Calculated properties

We ran DFT-LDA on BaSrZn2Sn2 [P-3m1] (remark: doubtful: it includes the strain energy of another functional's geometry) and found that its formation energy per atom is -0.53 eV per atom. When C6F6 [P21/c] is calculated with rVV10, the formation energy per atom is -0.93 eV per atom. We ran rev-vdW-DF2 on orthorhombic B3N2Sb [#42] and found that its formation energy per atom is -0.09 eV per atom. We ran SCAN+rVV10 on tetragonal Nb5Ru [#123] (remark: doubtful: it includes the strain energy of another functional's geometry) and found that its formation energy per atom is -0.17 eV per atom. We ran r2SCAN meta-GGA on tetragonal Pt8Ni [#139] (remark: doubtful: it includes the strain energy of another functional's geometry) and found that its formation energy per atom is -0.04 eV per atom. When trigonal Ca2PdAu3Ga2 [#156] is calculated with DFT (PBEsol), the formation energy per atom is -0.64 eV per atom. When monoclinic ZrNbSn2Se8 [#6] is calculated with HSE06+D3(BJ) (remark: doubtful: it includes the strain energy of another functional's geometry), the formation energy per atom is -0.75 eV per atom. When C13H9BrN2O2Te [P21/c] is calculated with r2SCAN+D3(BJ), the formation energy per atom is -0.07 eV per atom.